DFT results

Q: What does DFT-r2SCAN give for Ge in Fd-3m (in shear on (111) along [-1-12], other stresses relaxed) (remark: not checked against measurements; approximate; only a few wavevectors were tested)?
A: The elastic-instability-limited theoretical strength (true stress) is 9.54 GPa and the engineering shear strain at the onset of instability is 23.4 %.

Task: estimate the RPBE result for a pseudomorphic Pd film on the bare cubic TaN(100) surface (remark: the same calculation in r2SCAN+rVV10 missed its lab check on wetting; this method wrongly makes the bulk metal magnetic; includes a change of the substrate itself; a form with a torn or sheared substrate is lower; a soft, vacancy-free slab, unlike the real crystal; the slab's layers can slide, which moves energies by 0.2 eV).
Answer: energy change per atom on transferring metal from its unstrained bulk to monolayer 3 0.15 eV

Q: What does HSE06 ΔSCF on r2SCAN geometries give for an O atom (neighbours Ga at 1.83 Å (which has 4 O), Zn at 1.95 Å (4 O), Zn at 2.04 Å (4 O), Zn at 2.10 Å (5 O)) in amorphous Ga-Zn oxide (Ga:Zn = 1:5) (defect-free, quenched sample 2) (remark: not checked against measurements; a learned potential made the glass)?
A: The O 1s XPS binding energy shift vs. the mean over O atoms in the defect-free film is 0.12 eV.

Task: estimate the optB88-vdW//r2SCAN+rVV10 result for the reaction SiMe2Cl2 → SiC2H6* + Cl* + Cl* (SiMe2Cl2 = dichlorodimethylsilane) on clean W(110) (1.13 nm² supercell) (remark: r2SCAN+rVV10 missed its lab check on barriers).
Answer: activation barrier from the adsorbed state 0.43 eV and energy of the transition state with respect to the separated reactants -0.29 eV

Q: What does r2SCAN+rVV10//rev-vdW-DF2 give for Cl(ads) on Rh(211) predosed with O to 7.5 atoms per nm² (surface cell area 1.07 nm²) (remark: the same calculation in rev-vdW-DF2 missed its lab check on clean surfaces; the slab's lower magnetic state isn't used)?
A: The surface binding energy of the adsorbate, E_b (negative if bound) is -3.29 eV and the ΔE_ads relative to the clean surface (positive = weaker adsorption) is 0.75 eV.

Q: What does rev-vdW-DF2 give for an ordered monolayer of the phosphonic acid C10H6F17O3P (R-PO(OH)2 → RPO3H* + ½ H2, R = 1H,1H,2H,2H-perfluorodecyl) on clean Ta(110) (molecular coverage 3.72 nm⁻², 2 per periodic cell) (remark: this kind of calculation missed its lab check)?
A: The monolayer height, measured from the uncoated surface's highest atom to the molecules' highest atom with H omitted is 16.0 Å.

Q: What does DD-PBE0 give for the N_O defect in a-In-Ga-Zn-O with a cation ratio of In:Ga:Zn = 5:1:6 (O site coordinated by two Zn (1.97, 2.33 Å) and two In (2.05, 2.12 Å) in the pristine host) (remark: a learned potential made the glass; not checked against measurements, and a related check on crystals missed; a single hole may be bound too weakly; one site in one model)?
A: The correlation energy U including structural relaxation is -0.06 eV.

Task: estimate the r2SCAN-D4//ωB97X-D3(BJ) result for the gas-phase dissociative electron attachment e⁻ + NHMe → CH2=NH + H⁻ (parent molecule: methylaminyl radical) (remark: not checked against measurements).
Answer: minimum energy thermochemically required for the reaction at 0 K 0.85 eV

Q: What does DFT-r2SCAN give for an In atom (bonded to 5 O; 2.17 Å from the defect) at an O vacancy (charge 0; the missing O was bonded to 3 In and 1 Ga; nearest metals In at 1.7 Å, In at 2.2 Å, Ga at 2.2 Å, In at 2.3 Å and Ga at 3.5 Å) in amorphous form of InGaZnO4 (remark: not checked against measurements; a learned potential made the glass; it may ionize in a larger cell; with the core hole its sign may differ)?
A: The initial-state In 1s binding energy relative to the average for indium in the defect-free film is 0.28 eV and the ΔE_B(In 1s, initial state) with respect to the same site in the defect-free cell is 0.18 eV.

Q: What does transition-state theory with Eckart tunneling on PBE0-D3(BJ)//ωB97X-D3(BJ) give for the gas-phase silylation Cu(iPr-amd) + SiH4 → Cu(SiH3) + HiPr-amd (HiPr-amd: N,N'-diisopropylacetamidine, iPr-amd: N,N'-diisopropylacetamidinate) (remark: not checked against measurements; the pair may be trapped as a complex)?
A: The log10 of the high-pressure-limit rate constant (cm³ molecule⁻¹ s⁻¹) at 100 °C is -10.3, the log10 of the high-pressure-limit rate constant (cm³ molecule⁻¹ s⁻¹) at 200 °C is -11.0, the log10 of the high-pressure-limit rate constant (cm³ molecule⁻¹ s⁻¹) at 300 °C is -11.4 and the log10 of the high-pressure-limit rate constant (cm³ molecule⁻¹ s⁻¹) at 400 °C is -11.7.

Task: estimate the RPBE on rescaled r2SCAN geometries result for the O–vacancy complex in cubic Nb in Im-3m, no. 229 (equilibrated vacancies, P_O2 = 1 bar, provided no compound phase forms) (remark: not checked against measurements; beyond the dilute limit, so only a formal value).
Answer: log10 of the oxygen solubility (atoms per host atom) at 100 °C 16.8, log10 of the oxygen solubility (atoms per host atom) at 400 °C 7.6 and log10 of the oxygen solubility (atoms per host atom) at 800 °C 3.4

Task: estimate the DFT (LDA) result for zinc- and silicon-codoped wurtzite GaN, with 16.7% and 16.7% of cation sites occupied, respectively ((0001) thin film under -2% biaxial strain, one quasirandom Ga32Zn8Si8N48 supercell, monodomain state) (remark: not checked against measurements).
Answer: stiffness tensor element c11 393 GPa, stiffness tensor element c12 169 GPa, stiffness tensor element c13 115 GPa, stiffness tensor element c33 446 GPa and stiffness tensor element c44 90 GPa

Q: What does PBE0-D3(BJ)/SMD//B3LYP-D4 give for the aqueous cleavage of the Si-C bond of Si(OH)3-CH2OH (a cluster model of a low-k film, as made or after a plasma) by HF2⁻ (3 additional explicit water molecules, 1 M etchant, associative mechanism) (remark: this method missed its lab check; the change with temperature is unreliable; B3LYP-D4 and ωB97M-V disagree, so the saddle may be misplaced)?
A: The log10 of the Eyring rate constant per bond (s⁻¹) at 80 °C and 1 M etchant is -9.2.

Task: estimate the rev-vdW-DF2 result for MoCp(CO)(NO) adsorbed on Mo(321) (remark: some starts fell apart, so it may be short-lived).
Answer: adsorbate C–O bond length 1.44 Å, adsorbate Mo–N bond length 2.09 Å and adsorbate N–O bond length 1.42 Å

Q: What does r2SCAN+rVV10 give for an anatase cell of 8 TiO2 units with 3 of its titanium atoms replaced by tellurium (SQS, no configurational averaging, zero stress, space group: P1) (remark: not checked against measurements; the anatase cell is partly reconstructed)?
A: The shortest unit-cell edge is 3.645 Å, the second-longest lattice constant is 3.827 Å, the maximum lattice parameter is 11.230 Å, the formula unit volume V_fu is 38.41 Å3 and the maximum atomic offset with respect to the ideal structure is 1.59 Å.

Q: What does r2SCAN+rVV10 give for the reaction Ca(hfac)2* → Ca vacancy + Ca(hfac)2(g) at a top Ca atom (originally bonded to 7 F) on CaF2 surface with (111) orientation (1.52 nm² surface cell) (remark: not checked against measurements)?
A: The E_des of the etch product is 4.99 eV.

Q: What does DFT-PBEsol give for intergranular diffusion of Cu in fcc Al along the (321)[-111] symmetric tilt CSL boundary (Σ7) (remark: the same calculation in r2SCAN missed its lab check)?
A: The E_m of the substitutional Cu–Al vacancy pair along [-111] is 0.89 eV, the E_m of the substitutional Cu–Al vacancy pair along [1-45] is 0.91 eV, the Cu interstitial/interstitialcy migration energy, [-111] direction is 0.87 eV and the Cu interstitial/interstitialcy migration energy, [1-45] direction is 0.87 eV.

Task: estimate the DFT-r2SCAN result for a Si vacancy (V_Si) in tetragonal HfSiO4 in I41/amd, no. 141 (spin state with total moment 2 μB for defect charge -2 and 1 μB for defect charge -3) (remark: one charge is never the lowest (negative U); the spin is unsure; this method missed its lab check).
Answer: triple acceptor level (2-/3-) above E_v 1.91 eV and triple acceptor level (2-/3-) below E_c 4.08 eV

Task: estimate the r2SCAN+rVV10 result for one Li atom on a free-standing trigonal-prismatic (1H) WS2 monolayer with two adjacent S top-bottom pairs missing (activated state for permeation through the membrane) (remark: the top is a crossing of two electronic states).
Answer: energy cost of deforming the sheet 1.75 eV

Task: estimate the DFT-r2SCAN result for an O atom (bonded to 2 In and 1 Ga; 2.70 Å from the defect) at interstitial H (charge -1; as a hydroxyl; nearest metals Ga at 2.5 Å, Ga at 2.6 Å, Ga at 2.6 Å, Ga at 2.6 Å and In at 2.6 Å) in amorphous phase of In-Ga-Zn-O with 1:2:1 cation stoichiometry (remark: not checked against measurements; a learned potential made the glass; metals trap two of the electrons, and in HSE06 such forms are almost never as stable as charge +1; without the cell's charged background, about 0.2 eV higher per unit of positive charge; with the core hole its sign may differ).
Answer: initial-state O 1s binding energy relative to the average for oxygen in the defect-free film -0.46 eV and ΔE_B(O 1s, initial state) with respect to the same site in the defect-free cell -0.21 eV

Task: estimate the transition-state theory on rev-vdW-DF2//r2SCAN+rVV10 result for the reaction [C6H4S]H* + RuO4 → [C6H4S]ORuO2(OH)* at a full inhibitor layer of benzenethiol (bound by PhSH + NH2* → C6H5S* + NH3; 3.4 per nm²), less one molecule per cell, on non-crystalline Si3N4 with 4.3 surface NH2 and 4.3 surface NH per square nanometer (lateral cell area 1.16 nm², under 10 Pa of gas) (remark: not checked against measurements; from a constrained structure, not a true saddle; its edge-sharing tetrahedra may be unusually reactive; one patch of a glass that a learned potential made; the slab has a lower form; the true top may be higher; with estimated vibrations).
Answer: common logarithm of the net per-site reaction rate in s⁻¹ at 150 °C, competition from other reactions ignored -4.9, common logarithm of the net per-site reaction rate in s⁻¹ at 250 °C, competition from other reactions ignored -4.0 and common logarithm of the net per-site reaction rate in s⁻¹ at 350 °C, competition from other reactions ignored -3.9

Task: estimate the DFT-HSE06 result for S on O's site in cubic Sc2O3 in Ia-3.
Answer: nearest-neighbour distance d_NN of S (neighbour: Sc), charge 0 2.32 Å and off-center distance of the S dopant, charge state 0 0.30 Å

Task: estimate the transition-state theory on optB88-vdW//r2SCAN+rVV10 result for the reaction RuCp2 → C10H9Ru* + H* (by C-H scission, with the H going to the surface's N; RuCp2 = bis(cyclopentadienyl)ruthenium) at a full inhibitor layer of pyridine (bound by pyridine → C5H4N* + ½ H2; 4.5 per nm²), less one molecule per cell, on bare TiN(100) (1.78 nm² cell, gas at 10 Pa) (remark: not checked against measurements; a higher saddle may lie on the way; an unconfirmed saddle; other bonds change too; the inhibitors move aside, over an unknown barrier; the product can fall back, so it assumes a further step that takes 1 s; with estimated vibrations).
Answer: common logarithm of the net per-site reaction rate in s⁻¹ at 150 °C, competition from other reactions ignored -27.2, common logarithm of the net per-site reaction rate in s⁻¹ at 250 °C, competition from other reactions ignored -24.3 and common logarithm of the net per-site reaction rate in s⁻¹ at 350 °C, competition from other reactions ignored -22.3

Q: What does r2SCAN+rVV10 give for the reaction Si-CH3 + H2 → Si-H + CH4 of one molecule with one Si-CH3 bond in carbon-doped oxide (SiCOH) with two CH3 for every three Si (amorphous Si27C18O45H54 model) (transition-state structure for one Si–C bond (initially 1.84 Å) chosen for its low-lying TS, where the attacked Si has 3 O and 1 C neighbors and the leaving C has 3 H and 1 Si, at 110°, 111° and 112° to the bond) (remark: the glass is a bond-switching model; other bonds change too)?
A: The net charge on the attacked Si by Bader partitioning is 3.19 e, the Bader charge of the leaving carbon is -0.55 e, the Bader charge on the attacking H atom of the molecule is -0.51 e and the Bader charge of the transferred hydrogen is 0.12 e.